{"compound": "Rb₂AgPS₄", "space_group": "P1̄", "system": "at a temperature of 300 K", "method": "r2SCAN+rVV10", "median heat-carrier MFP [nm]": 13, "median speed of heat-carrying phonons [km/s]": 1.6, "median lifetime of heat-carrying phonons [ps]": 7.3}
{"compound": "Mo2O3", "space_group": "R-3c", "system": "at 600 K", "method": "r2SCAN+U", "median heat-carrier MFP [nm]": 41, "median speed of heat-carrying phonons [km/s]": 3.6, "median lifetime of heat-carrying phonons [ps]": 10}
{"compound": "Na₂ZrSe₃", "space_group": "C2/m", "system": "at a temperature of 300 K", "method": "r²SCAN", "median heat-carrier MFP [nm]": 15, "median speed of heat-carrying phonons [km/s]": 2.1, "median lifetime of heat-carrying phonons [ps]": 6.8}
{"compound": "NaGaCr₂O₈", "space_group": "C2/m", "system": "at a temperature of 300 K", "method": "r²SCAN", "median heat-carrier MFP [nm]": 8.5, "median speed of heat-carrying phonons [km/s]": 2.6, "median lifetime of heat-carrying phonons [ps]": 3.0}